ordered W0.25Mo0.75Te2 (Pm), +1.5% biaxial strain in the (001) plane; PBE+D3(BJ); volume: 24.5 Å³ per atom